| compound | symmetry | system | functional | remark | result |
|---|---|---|---|---|---|
| RuRh2(11-20) | P-3m1 | 6.7 Å film | r2SCAN | - | E_vac − EF 4.41 eV |
| ScCr2Ga4(101) | I4/mmm | 11.8 Å film | r2SCAN | doubtful | average nearest-neighbor distance ⟨dNN⟩ 2.552 angstrom; slab thickness between the outermost nuclei 10.73 angstrom; shortest nearest-neighbor distance 2.467 angstrom |
| HgI2 | - | substitutional In on the Hg site in a sheet, 1 in 8 | PBEsol | - | calculated max. energy gap near EF 1.510 eV; calculated energy gap between occupied and unoccupied states 0.000 eV |
| BiSb5Se6Te3 | Cm | - | rVV10 | - | atomic volume 30.4 Å3/atom |
| TiTa3O6 | R-3 | neutral H at an interstitial site, 40-atom cell, from the pure elements | r2SCAN | - | formation enthalpy -0.10 eV |
| AgCd2GaSe4(100) | I-42m | 12.0 Å film | r2SCAN | - | ionization potential (IP) 6.11 eV |
| InNbO4(001) | C2/m | 13.3 Å film | r2SCAN+rVV10 | doubtful: it includes the strain energy of another functional's geometry | specific surface energy 1.14 J m-2 |
| CrNi14Ga | P4/mmm | neutral Ga on the Ni site (site 3 of 5), 32-atom cell | r2SCAN | - | electronic DOS in a window of about ±0.4 eV centered on the Fermi energy 1.049 states/eV per atom; spin polarization ratio near the Fermi energy -38.53 %; total magnetization of the cell 19.63 μB; largest local spin magnetic moment μ_spin 2.681 μB |
| MnCo2Sn | P4/mmm | neutral Co on the Sn site, 32-atom cell | PBEsol | - | electronic DOS in a window of about ±0.4 eV centered on the Fermi energy 0.669 states/eV per atom; spin polarization ratio near the Fermi energy 4.62 %; total magnetization of the cell 44.14 μB; largest local spin magnetic moment μ_spin 3.227 μB |
| Hf4AlC2Te(11-20) | P-6m2 | 5.0 Å film | PBEsol | - | electronic DOS in a window of about ±0.2 eV centered on the Fermi energy 0.691 states/eV per atom |
| NbW2S3Se3 | P3m1 | substitutional vanadium on the Nb site, 1 in 4 | r2SCAN+D3(BJ) | - | lattice parameter a 3.275 angstrom; lattice constant c 18.93 angstrom; doped-site bond distance d_avg, averaged over the 6 nearest neighbours 2.452 angstrom; per-atom volume change ΔV/V0 -0.350 % |
| Zr7TiN8 | P4/mmm | substitutional Hf on the Zr site (site 2 of 3), 1 in 14 | HSE06 | - | electronic DOS in a window of about ±0.4 eV centered on the Fermi energy 0.280 states/eV per atom |